{"compound": "TmCuZnS3", "space_group": "#160", "method": "DFT-HSE06", "remark": "4f levels left out", "calculated VBM–CBM gap [eV]": 2.3}